Computed values

Crystal & Space group & System & Theory & Result \\
\hline
Cd$_3$SeTe$_2$ & Imm2 & - & PBEsol & electron effective mass m* 0.05 m_e \\
Al4PAs2Sb & Pmm2 & +2% biaxial strain in the (001) plane & r²SCAN & volume 24 Å^3/atom \\